{"compound": "aminated monoclinic HfO2(001), with 3.8 bridging NH2 and 3.8 bridging OH per nm², then modified (added HF: 0.9 per nm²)", "system": "recoil ejection of Hf(NH3) from the surface, kick along the outward normal to the group Hf(NH3) as a whole, which has 5 Hf-O and 1 Hf-F bonds to the surface and whose Hf lies 2.72 Å below the highest atom, 1.06 nm² cell at 0 K, one trajectory after a recoil of 19.27 eV, the departing fragment being the kicked atoms with any ligands that hung on them, less any that have broken away", "method": "r²SCAN molecular dynamics", "remark": "may be off, as the trajectory didn't conserve energy well", "magnetic moment within the departing fragment's atomic spheres (at 11.8 fs) [μB]": 0.00, "magnetic moment within the departing fragment's atomic spheres (at 25.3 fs) [μB]": 0.00, "magnetic moment within the departing fragment's atomic spheres (at 38.8 fs) [μB]": 0.00, "magnetic moment within the departing fragment's atomic spheres (at 55.3 fs) [μB]": 0.00, "magnetic moment within the departing fragment's atomic spheres (at 74.8 fs) [μB]": 0.00, "magnetic moment within the departing fragment's atomic spheres (at 98.8 fs) [μB]": 0.00}
{"compound": "α-cristobalite SiO2(101) with 4.9 single silanols per nm², then modified (added HF: 4.9 per nm²)", "system": "recoil ejection of F from the surface, kick along the outward normal to the F atom, which has no covalent bonds to the surface and lies 1.97 Å below the highest atom, 1.63 nm² cell at 0 K, one trajectory after a recoil of 3.608 eV, the departing fragment being the kicked atoms with any ligands that hung on them, less any that have broken away", "method": "r²SCAN molecular dynamics", "remark": "may be off, as the trajectory didn't conserve energy well", "magnetic moment within the departing fragment's atomic spheres (at 98.86 fs) [μB]": 0.00, "magnetic moment within the departing fragment's atomic spheres (at 115.78 fs) [μB]": 0.00, "magnetic moment within the departing fragment's atomic spheres (at 133.27 fs) [μB]": 0.00, "magnetic moment within the departing fragment's atomic spheres (at 151.78 fs) [μB]": 0.00, "magnetic moment within the departing fragment's atomic spheres (at 172.07 fs) [μB]": 0.00}
{"compound": "initially bare Al(110), then modified (added Cl: 13.3 per nm²)", "system": "recoil ejection of AlCl from the surface, kick along the outward normal to the group fragment of 1 Al and 1 Cl as a whole with ligands that it shared with its neighbours, which has 6 Al-Al and 1 Cl-Al bonds to the surface and whose Al lies 5.69 Å below the highest atom, 0.90 nm² cell at 0 K, one trajectory after a recoil of 6.039 eV, the departing fragment being the kicked atoms with any ligands that hung on them, less any that have broken away", "method": "r²SCAN molecular dynamics", "remark": "may be off, as the trajectory didn't conserve energy well", "magnetic moment within the departing fragment's atomic spheres (at 202.88 fs) [μB]": 0.00, "magnetic moment within the departing fragment's atomic spheres (at 245.74 fs) [μB]": 0.00, "magnetic moment within the departing fragment's atomic spheres (at 311.96 fs) [μB]": 0.00, "magnetic moment within the departing fragment's atomic spheres (at 397.67 fs) [μB]": 0.00, "magnetic moment within the departing fragment's atomic spheres (at 471.69 fs) [μB]": 0.00, "magnetic moment within the departing fragment's atomic spheres (at 534.02 fs) [μB]": 0.00}